Simulation summary

Crystal; Symmetry; Case; Method; Remark; Result
trigonal MnFeCoNi(11-20); P3m1, no. 156; 7.3 Å thick film; GGA-PBEsol; doubtful: the cells may differ in a second way, such as a distortion that only some of them made, so their differences needn't come from the stated change; "avg. NN distance rNN 2.355 angstrom; slab thickness d between the centres of the outermost atoms 6.364 angstrom"
trigonal MoN; P31c, no. 159; Mg incorporated on the Mo sublattice (site 1 of 2), sublattice concentration 1/24; optB88-vdW; -; density of electronic states g(E) within roughly 0.4 eV on either side of the Fermi level 0.400 states/eV per atom
tetragonal Zr2NbRh; P4/mmm, no. 123; Ir incorporated on the Rh sublattice, sublattice concentration 1/8; r²SCAN; -; substitution energy E_sub -0.24 eV
rhombohedral Ba3Ca3AsP5; R3, no. 146; -; r2SCAN+rVV10; doubtful: it includes the strain energy of another functional's geometry; heat of formation -1.25 eV atom⁻¹
MoCoGa; I4mm; (110) surface, 13.7 Å film; r2SCAN+rVV10; -; "density of electronic states g(E) within roughly 0.2 eV on either side of the Fermi level 0.525 states/eV per atom; near-EF spin polarization -3.04 %; max. atomic spin moment ms 1.578 μB"
cubic ordered Sn0.5Si2.5N4; F-43m, no. 216; -; DFT-LDA; doubtful: it includes the strain energy of another functional's geometry; heat of formation -1.16 eV atom⁻¹
monoclinic Ge6Si9Sb; C2/m, no. 12; well-separated dopants; WC; doubtful: it includes the strain energy of another functional's geometry; E_int of the pair (< 0 for attraction) 0.074 eV
triclinic TlHSnF6; P1, no. 1; neutral vacancy on the Tl sublattice, simulation box of 36 atoms; HSE; -; "theoretical maximum gap around the Fermi energy 3.474 eV; theoretical gap between the highest occupied and lowest unoccupied levels 1.450 eV; net μ_spin per cell 1 μB; max. atomic spin moment ms 0.348 μB"